Calculated properties

| Formula | Space group | System | Theory | Remark | Result |
|---|---|---|---|---|---|
| SnSi5C6 | P31m | - | DFT-PBEsol | - | hole mass (harmonic mean over directions) 0.667 m_e; shear modulus (Hill average) 161.8 GPa; Young's modulus (Hill average) 384.6 GPa; elastic constant C11 447.9 GPa; elastic constant C12 107.3 GPa |
| ordered WSe1.25Te0.75 | No. 156 | under uniaxial strain of -1.5% in the [1-100] direction | PBE+D3(BJ) | doubtful | hole mass (harmonic mean over directions) 1.069 m_e |
| YSc3InN5 | No. 44 | - | SCAN | - | hole mass (harmonic mean over directions) 0.458 m_e |
| PbSiN2 | No. 156 | (0001) biaxial strain, ε = -1% | r²SCAN+rVV10 | - | hole mass (harmonic mean over directions) 0.436 m_e; energy relative to the unstrained cell 3.571 meV/atom; mean in-plane stress, positive in tension -3.861 GPa |